| Formula | Space group | Case | Method | Strain energy per atom [meV atom⁻¹] | Applied uniaxial stress (σ > 0 for tension) [GPa] |
|---|---|---|---|---|---|
| AgLi2LaP2 | P-3m1 | +3% axial strain in the [0001] direction | LDA | 5.838 | 3.743 |